At the rev-vdW-DF2 level, RuCl₂(CO) on Al/Ru-terminated RuAl(110) shows an intramolecular Ru–C bond length of the adsorbed species of 1.96 angstrom, an intramolecular C–O bond length of the adsorbed species of 1.24 angstrom and a maximum Ru-Cl bond length within the adsorbate of 2.48 angstrom.